hydroxylated wurtzite ZnO(0001) with a bridging OH density of 5.6 × 10¹⁴ cm⁻², surface O atom (bonded to 2 Zn, and to Zn of the adsorbate; 0.2 Å above the adsorbate-free surface's top heavy atom) beside the adsorbed product of the step O-ZnEt* + H2O → O-Zn(OH)* + C2H6 (earlier: ZnEt2 binds at O-H and loses Et as C2H6), θ = 0.92 nm⁻² / r²SCAN on r²SCAN+rVV10 geometries (remark: the slab has an unscreened polarization field; the product may have lower forms) / O Bader charge (ground state) -1.21 e / Bader charge of O with the core hole (hole charge included) -0.77 e
α-cristobalite SiO2(101) with 4.9 single silanols per nm², band of the antisymmetric C-H stretch of CH3 bonded to N (the lower in wavenumber of 2 such; 2 modes per cell) at the reacting site after the step O-H* + SiMe2(NMe2)2 → O-SiMe2(NMe2)* + HNMe2, 1.6 nm² cell / r²SCAN+rVV10 (remark: such values missed their lab check in r2SCAN+rVV10; the product may have lower forms) / lowest harmonic frequency in the band 3042 cm⁻¹ / max. harmonic freq. in the band 3048 cm⁻¹
low-density non-crystalline InGaZnO4 (mass density 4.75 g/cm³), O atom (bonded to 1 In and 2 Ga; 3.30 Å from the defect) at an O vacancy holding one H (charge +1; as H on metal; the missing O was bonded to 2 In and 1 Ga; nearest metals Ga at 1.8 Å, In at 2.3 Å, In at 2.7 Å, Zn at 3.2 Å and In at 3.5 Å) / DFT (r2SCAN) (remark: not checked against measurements; a learned potential made the glass; without the cell's charged background, about 0.2 eV higher per unit of positive charge; with the core hole its sign may differ) / O 1s BE shift (initial state only) vs. mean O BE of the defect-free film 0.35 eV / initial-state ΔBE(O 1s) vs. the same atom without the defect 0.28 eV
Pca2_1 HfO2 (001) slab in vacuum (6 cation layers), bulk polarization along c, 1×2 supercell, OH⁻ on the positive termination and H⁺ on the negative one, each at a coverage of 2 per 52 Å² cell / r²SCAN+rVV10 (remark: the same calculation in HSE06 missed its lab check; sensitive to the arrangement of H; the k-mesh can miss a band edge) / bulk-referenced ionization potential of the positively polarized surface 6.88 eV / ionisation energy from the bulk band edge (polarisation's negative face) 5.80 eV
clean ruthenium (0001) surface, reaction C2F3O2* → CF3* + CO2 at a full inhibitor layer of CF3COOH (bound by CF3COOH → C2O2F3* + ½ H2; 6.3 per nm²), surface cell area 1.57 nm² / transition-state theory on r²SCAN+rVV10 (remark: this method missed its lab check on layers' densities and losses; faster ways of decomposing weren't searched; other bonds change too; the loss may only thin the layer; with estimated vibrations) / log10(r_net / s⁻¹) per site at 150 °C, competing reactions neglected -10.8 / log10(r_net / s⁻¹) per site at 250 °C, competing reactions neglected -6.3 / log10(r_net / s⁻¹) per site at 350 °C, competing reactions neglected -3.1 / log10(r_net / s⁻¹) per site at 450 °C, competing reactions neglected -0.9
Sn(NMe2)4 adsorbed on W(110), with half a layer of O in threefold hollows (2×1), associative (non-dissociative) adsorption at 0.88 nm⁻² / rev-vdW-DF2 (remark: not checked against measurements; at best metastable, as a reacted form is lower in r2SCAN+rVV10) / adsorption energy E_ads (negative = exothermic) -2.18 eV
clean Si(100)-p(2×2) surface with asymmetric dimers, surface Si atom (bonded to 3 Si, and to N of the adsorbate; 1.5 Å below the adsorbate-free surface's top heavy atom) beside reacted NF3 (split into N (on Si) and 3 × F (on Si)), θ = 0.85 nm⁻² / r²SCAN on r²SCAN+rVV10 geometries (remark: other products may be lower) / Si Bader charge (ground state) 0.81 e / Bader charge of Si with the core hole (hole charge included) -0.37 e
Al7InN8 in Cm, No. 8, Mn at the Al position, ordered alloy, Wyckoff position 4b, coordinated by 4 N at an average distance of 1.90 Å / r²SCAN with HSE06 band edges (remark: such peaks were too low in GaN; this method missed its lab check on levels) / vertical emission energy for radiative hole capture by the -1 state 1.92 eV